DFT results

Crystal; Symmetry; Theory; Atomic volume [Å³ per atom]
MnVF6 (manganese vanadium fluoride); R-3, #148; r²SCAN; 12.9
Tl2AgGaF6 (thallium silver gallium fluoride); I4/m, #87; r²SCAN; 15.9